DFT results

Calculations on the recoil ejection of TiH from the surface of surface obtained by adding 11.2 H atoms per nm² to the bare (100) face of TiN (single trajectory, 8.857 eV kick to the whole TiH group along the outward normal (4 Ti-N and 1 Ti-H surface bonds, Ti 2.67 Å below the topmost atom), 0.71 nm² surface cell at 0 K) with r2SCAN molecular dynamics yield an attractive force drawing TiH back to the surface after 107.63 fs of 0.57 eV/Å, an attractive force drawing TiH back to the surface after 139.13 fs of 0.32 eV/Å, an attractive force drawing TiH back to the surface after 176.63 fs of 0.21 eV/Å and an attractive force drawing TiH back to the surface after 218.63 fs of 0.11 eV/Å.